TiAlN2 [I41/amd], Os_N, alloy with ordered site occupancies by optB86b-vdW on r2SCAN geometries (remark: not checked against measurements) => E_sol(Os) vs. bulk Os and N2 10.08 eV
H3PO4-induced breaking of the Si–O bond of Si(OH)–O on a corner of the cage Si4O6, other corners H-terminated, in aqueous solution, as a SiO2 model, 3 added explicit waters, c(etchant) = 1 mol/L, along the associative path by PBE0-D3(BJ)/SMD//B3LYP-D4 (remark: this method missed its lab check) => Gibbs free energy of activation ΔG‡ at 25 °C for the greatest climb from the reactants or any previously reached minimum 48.5 kJ/mol, log10 of the per-bond transition state theory rate in s⁻¹ at 25 °C in 1 M etchant 4.3
elimination of one (CH3)3CN ligand from surface-bound Mo((CH3)3CN)2(N(CH3)2)2, leaving Mo((CH3)3CN)(N(CH3)2)2* and (CH3)3CN* on Mo(110) with a 14.3 Zn/nm² precoverage, slab area 1.75 × 10⁻¹⁴ cm² per cell by rev-vdW-DF2 => transition-state Mo–N bond length for the bond being broken 2.95 Å, magnitude of the imaginary frequency at the transition state in the rigid-slab approximation 143 cm⁻¹, net Bader charge on the adsorbate in the activated complex -1.11 e, ZPVE correction to the forward barrier height -0.04 eV
a-HfO2 with each replaced O exchanged for 2 Cl, 2.5 per nm², starting from the bare surface, recoil ejection of HfCl from the surface, Hf at z_top − 3.63 Å (z_top = highest atom), HfCl kicked as one unit along the outward normal with its shared ligands, bonded to the surface via 3 Hf-O, 3 Hf-Cl and 1 Cl-Hf, A = 1.19 nm², T = 0 K by PBEsol on r2SCAN geometries (remark: not checked against measurements; a learned potential made the glass) => frozen-geometry removal energy E_rem of neutral HfCl 19.26 eV
a-InGaO (In:Ga = 1:1), O atom (neighbours Ga at 1.88 Å (which has 4 O), Ga at 2.00 Å (6 O), In at 2.27 Å (6 O), In at 2.43 Å (6 O)), pristine, quenched model 6, 1 eV broadening, energies calibrated against the measured ZnO peak by r2SCAN with a full core hole (remark: such values missed their lab check; a learned potential made the glass) => X-ray absorption onset E_onset at the O K edge (0.25 Mb criterion) 532.10 eV, normalized first moment of the O K-edge XAS spectrum over 528–548 eV 538.62 eV, X-ray absorption peak energy E_p (O K edge, 1st of 2 peaks) 533.8 eV, O K-edge XAS peak position (peak 2 of 2) 537.8 eV
wurtzite GaN [P63mc], (As_N–B_Ga) defect complex, charge +1, spin 1/2, about Cs symmetry, nucleus: B with 3 N at 1.57 Å and 1 As at 2.22 Å, part of the defect, 2.22 Å from the atom with the most spin by hybrid DFT (HSE06) (remark: in a test radical the isotropic part was over 25% off the all-electron value) => isotropic component of the boron-11 hyperfine interaction -18.1 MHz, axial part b of the boron-11 hyperfine tensor (where A∥ = a + 2b) 5.35 MHz
3C-SiC [F-43m], Mn_Si, spin-polarized, total moment 2 μB at charge state +1 and 3 μB at charge state 0 by hybrid DFT (HSE06) (remark: such energies were too low in their lab check) => E_em^vert (e⁻ capture, initial q = +1) 0.69 eV, E_abs for electron photoemission to the conduction band from q = 0 (vertical) 1.43 eV, vertical emission energy for radiative capture of a hole by the defect in charge state 0 0.79 eV, E_abs for hole photoemission to the valence band from q = +1 (vertical) 1.54 eV
wurtzite AlN [P63mc], Cr_Al, charge -1, spin 2, about C3v symmetry, nucleus: N with 4 Al at 1.87 to 1.90 Å, 4.8 Å from the atom with the most spin, mean of 6 alike by hybrid DFT (HSE06) => a_iso(¹⁴N) 0.41 MHz, dipolar hyperfine coupling T of ¹⁴N (A∥ = A_iso + 2T) 0.08 MHz, ¹⁴N quadrupole coupling constant e²qQ/h -0.32 MHz, asymmetry of the EFG tensor 0.13, net unpaired spin inside the atomic Voronoi polyhedron 0.003 electrons, atomic p spin population ρ_p (PAW sphere) 0.002 electrons